Simulation summary

SrScBi2 [R-3m]
functional: r2SCAN+rVV10
mean interband ε2 from 800 to 2500 nm: 14

BaIr2Al2 [P4/nmm]
functional: r2SCAN meta-GGA
mean interband ε2 from 800 to 2500 nm: 26

Hf6RuSn2 [P-62m]
functional: r2SCAN meta-GGA
mean interband ε2 from 800 to 2500 nm: 28

PuOs2Si2 [I4/mmm]
functional: r2SCAN meta-GGA
mean interband ε2 from 800 to 2500 nm: 31

Ti3Nb3Au2 [R32]
functional: r2SCAN meta-GGA
mean interband ε2 from 800 to 2500 nm: 66

Ti5VMn4 [P4/mmm]
functional: r2SCAN meta-GGA
mean interband ε2 from 800 to 2500 nm: 32

Gd2AlGe2 [C2/c]
functional: r2SCAN meta-GGA
mean interband ε2 from 800 to 2500 nm: 28

Sc5BS4 [I4/m]
functional: r2SCAN meta-GGA
mean interband ε2 from 800 to 2500 nm: 4.6